Computed values

With DFT-PBEsol, we obtain for Heusler Co2FeGe (Fm-3m, no. 225) an electron-phonon mass enhancement parameter λ of minority-spin carriers of 0.92 and a λtr (minority spin) of 0.85.